Task: estimate the PBEsol ΔSCF on r2SCAN+rVV10 geometries result for a Cl atom (bonded to Si) of intact adsorbed SiCl2 on clean Ru(0001) (coverage 0.99 per nm²) (remark: its lab check passed, but had no case like this; at best metastable, as a reacted form is lower).
Answer: binding energy of the Cl 2p3/2 photoemission line (zero at the Fermi level, calibrated using one measured line) 198.72 eV

Q: What does r2SCAN ΔSCF on r2SCAN+rVV10 geometries give for a Cl atom (bonded to 3 Cu of the surface) of the adsorbed product of the step SiH2Cl2 → SiH2Cl* + Cl* on clean Cu(111) (coverage 1.14 per nm²) (remark: its lab check passed, but had no case like this; the product may have lower forms)?
A: The binding energy of the Cl 2p3/2 photoemission line (zero at the Fermi level, calibrated using one measured line) is 198.34 eV.

Q: What does r2SCAN ΔSCF on r2SCAN+rVV10 geometries give for a Cl atom (in Cl3Hf; bonded to Hf; accepting an H bond from O; one of 3 alike) of reacted HfCl4 (split into Cl3Hf (on O) and Cl (with no bond to the surface)) on AlN(0001), with OH on three in four of the top Al atoms and H2O on the rest (coverage 1.00 per nm²) (remark: its lab check passed, but had no case like this; the slab has an unscreened polarization field; the surface is metastable, as it has a lower form; the slab's own field lowers the top's lines by roughly 0.55 eV against the substrate's; other products may be lower)?
A: The Cl 2p3/2 BE (vs. E_vac of the adsorbate-free surface, one-point calibration to experiment) is 203.17 eV.

Q: What does RPBE ΔSCF on r2SCAN+rVV10 geometries give for a Cl atom (bonded to 3 Mo of the surface; one of 3 alike) of the adsorbed product of the step TiCl2* → TiCl* + Cl* (earlier: TiCl4 dissociates at its bond to Cl, then the fragment gives Cl to the face) on clean Mo(110) (coverage 0.89 per nm²) (remark: its lab check passed, but had no case like this; the product may have lower forms)?
A: The binding energy of the Cl 2p3/2 photoemission line (zero at the Fermi level, calibrated using one measured line) is 199.38 eV.

Task: estimate the r2SCAN ΔSCF on r2SCAN+rVV10 geometries result for a Cl atom (in Cl3H2HfO3Zr; bonded to Zr; accepting an H bond from O; one of 3 alike) of the adsorbed product of the step Hf-O-H* + ZrCl4 → Hf-O-ZrCl3* + HCl (earlier: HfCl4 binds at O-H and loses Cl as HCl, then H2O replaces the grafted group's Cl with OH, releasing HCl (three times)) on low-cristobalite SiO2 (101) facet terminated by single silanols at 4.9/nm² (coverage 0.61 per nm²) (remark: its lab check passed, but had no case like this; the product may have lower forms).
Answer: Cl 2p3/2 BE (vs. E_vac of the adsorbate-free surface, one-point calibration to experiment) 204.59 eV

Q: What does PBEsol ΔSCF on r2SCAN+rVV10 geometries give for a Cl atom (in ClMoO2; bonded to Mo, and to Zn of the surface) of the adsorbed product of the step O-H* + MoO2Cl2 → O-MoO2Cl* + HCl on hydroxylated w-ZnO(0001) with a bridging OH coverage of 5.6 nm⁻² (coverage 0.92 per nm²) (remark: its lab check passed, but had no case like this; the slab has an unscreened polarization field; the slab's own field lowers the top's lines by roughly 0.2 eV against the substrate's; the product may have lower forms)?
A: The Cl 2p3/2 BE (vs. E_vac of the adsorbate-free surface, one-point calibration to experiment) is 201.79 eV.

Q: What does PBEsol ΔSCF on r2SCAN+rVV10 geometries give for a Cl atom (bonded to Si of the surface) of reacted Cl2 (split into Cl (on Si) and Cl (with no bond to the surface)) on Si(100)-(2×1), with one NH2 and one H on each dimer, and every NH2 on the same side of the row (coverage 0.85 per nm²) (remark: other products may be lower)?
A: The Cl 2p3/2 BE (vs. E_vac of the adsorbate-free surface, one-point calibration to experiment) is 203.34 eV.

Q: What does HSE06 ΔSCF on r2SCAN+rVV10 geometries give for a Cl atom (bonded to Hf of the surface) of the adsorbed product of the step HfCl4 → HfCl3* + Cl* on bare monoclinic HfO2(-111) (coverage 0.76 per nm²) (remark: its lab check passed, but had no case like this; the product may have lower forms)?
A: The Cl 2p3/2 BE (vs. E_vac of the adsorbate-free surface, one-point calibration to experiment) is 202.57 eV.

Task: estimate the RPBE ΔSCF on r2SCAN+rVV10 geometries result for a Cl atom (in ClMoO2; bonded to Mo) of the adsorbed product of the step MoO2Cl2 → MoO2Cl* + Cl* on bare Al(111) (coverage 0.91 per nm²) (remark: its lab check passed, but had no case like this; not fully relaxed in its magnetic state; the product may have lower forms).
Answer: binding energy of the Cl 2p3/2 photoemission line (zero at the Fermi level, calibrated using one measured line) 198.12 eV

Q: What does PBEsol ΔSCF on r2SCAN+rVV10 geometries give for a Cl atom (bonded to Al, and to Ti of the surface; one of 3 alike) of intact adsorbed AlCl3 on bare C54-TiSi2(001) (coverage 0.64 per nm²) (remark: its lab check passed, but had no case like this; the thin slab distorts; the surface is metastable, as it has a lower form; at best metastable, as a reacted form is lower; a bond of the surface opens)?
A: The binding energy of the Cl 2p3/2 photoemission line (zero at the Fermi level, calibrated using one measured line) is 199.30 eV.

Q: What does RPBE ΔSCF on r2SCAN+rVV10 geometries give for a Cl atom (bonded to Al and 2 Ru of the surface) of reacted AlMeCl2 (split into CH3AlCl (on Ru) and Cl (on Al and Ru)) on RuAl(110) (clean surface) (coverage 1.00 per nm²) (remark: its lab check passed, but had no case like this; other products may be lower)?
A: The binding energy of the Cl 2p3/2 photoemission line (zero at the Fermi level, calibrated using one measured line) is 198.91 eV.

Task: estimate the RPBE ΔSCF on r2SCAN+rVV10 geometries result for a Cl atom (bonded to 3 Ir of the surface) of reacted SiMe3Cl (split into C3H9Si (on Ir) and Cl (on Ir)) on bare Ir(111) (coverage 0.98 per nm²) (remark: its lab check passed, but had no case like this; other products may be lower).
Answer: binding energy of the Cl 2p3/2 photoemission line (zero at the Fermi level, calibrated using one measured line) 198.86 eV

Q: What does r2SCAN ΔSCF on r2SCAN+rVV10 geometries give for a Cl atom (bonded to 3 W of the surface) of the adsorbed product of the step MoOCl4 → MoOCl3* + Cl* on clean W(110) (coverage 0.88 per nm²) (remark: its lab check passed, but had no case like this; not fully relaxed in its magnetic state; the product may have lower forms)?
A: The binding energy of the Cl 2p3/2 photoemission line (zero at the Fermi level, calibrated using one measured line) is 199.56 eV.

Task: estimate the PBEsol ΔSCF on r2SCAN+rVV10 geometries result for a Cl atom (no bond to the surface; accepting 5 H bonds from N) of reacted HCl (split into Cl (with no bond to the surface) and H (on N)) on β-Si3N4(0001) slab terminated by 6.0 NH2 and 6.0 NH per square nanometer of surface (coverage 0.67 per nm²) (remark: its lab check passed, but had no case like this; other products may be lower).
Answer: Cl 2p3/2 BE (vs. E_vac of the adsorbate-free surface, one-point calibration to experiment) 201.48 eV

Q: What does RPBE ΔSCF on r2SCAN+rVV10 geometries give for a Cl atom (bonded to Si, and to Ti of the surface) of intact adsorbed SiMe3Cl on TiN(100) (clean surface) (coverage 0.86 per nm²) (remark: its lab check passed, but had no case like this; at best metastable, as a reacted form is lower; the hole is probably overscreened in this small cell)?
A: The binding energy of the Cl 2p3/2 photoemission line (zero at the Fermi level, calibrated using one measured line) is 201.26 eV.

Q: What does PBEsol ΔSCF on r2SCAN+rVV10 geometries give for a Cl atom (bonded to 2 Al and Ni of the surface) of reacted SOCl2 (split into OS (on Al and Ni) and 2 × Cl (on Al and Ni)) on NiAl(110) (clean surface) (coverage 1.08 per nm²) (remark: its lab check passed, but had no case like this; other products may be lower)?
A: The binding energy of the Cl 2p3/2 photoemission line (zero at the Fermi level, calibrated using one measured line) is 198.83 eV.

Task: estimate the r2SCAN ΔSCF on r2SCAN+rVV10 geometries result for a Cl atom (bonded to W, and to Si of the surface; one of 2 alike) of intact adsorbed WOCl4 on clean NiSi(010) surface (indexed in Pnma with b as the shortest axis) (coverage 0.89 per nm²) (remark: its lab check passed, but had no case like this; the thin slab distorts; the surface is metastable, as it has a lower form; at best metastable, as a reacted form is lower).
Answer: binding energy of the Cl 2p3/2 photoemission line (zero at the Fermi level, calibrated using one measured line) 199.15 eV

Q: What does PBEsol ΔSCF on r2SCAN+rVV10 geometries give for a Cl atom (in Cl2Si; bonded to Si; one of 2 alike) of reacted SiCl2 (turned into Cl2HOSi (with OH from the slab, on Al)) on amorphous Al2O3 surface with OH at an areal density of 7.2 nm⁻² (coverage 0.90 per nm²) (remark: its lab check passed, but had no case like this; one small patch, and a learned potential made the glass; the surface is metastable, as it has a lower form; other products may be lower)?
A: The Cl 2p3/2 BE (vs. E_vac of the adsorbate-free surface, one-point calibration to experiment) is 204.17 eV.

Task: estimate the HSE06 ΔSCF on r2SCAN+rVV10 geometries result for a Cl atom (bonded to Ti; accepting an H bond from O; one of 3 alike) of intact adsorbed TiCl4 on amorphous InGaZnO4 surface with OH at an areal density of 6.9 nm⁻² (coverage 0.86 per nm²) (remark: its lab check passed, but had no case like this; one small patch, and a learned potential made the glass; the surface is metastable, as it has a lower form; a bond of the surface opens).
Answer: Cl 2p3/2 BE (vs. E_vac of the adsorbate-free surface, one-point calibration to experiment) 203.61 eV

Q: What does r2SCAN ΔSCF on r2SCAN+rVV10 geometries give for a Cl atom (in Cl3Hf; bonded to Hf; one of 3 alike) of the adsorbed product of the step O-H* + HfCl4 → O-HfCl3* + HCl on hydroxylated (111) surface of bixbyite-type In2O3 with a bridging OH coverage of 3.4 nm⁻² (coverage 0.56 per nm²) (remark: its lab check passed, but had no case like this; the product may have lower forms)?
A: The Cl 2p3/2 BE (vs. E_vac of the adsorbate-free surface, one-point calibration to experiment) is 203.11 eV.

Task: estimate the HSE06 ΔSCF on r2SCAN+rVV10 geometries result for a Cl atom (bonded to Si of the surface) of reacted HCl (split into Cl (on Si) and H (on Ge)) on bare Si0.5Ge0.5(100), with buckled dimers (p(2×2)) (coverage 0.82 per nm²) (remark: one random arrangement of the alloy; other products may be lower).
Answer: Cl 2p3/2 BE (vs. E_vac of the adsorbate-free surface, one-point calibration to experiment) 203.81 eV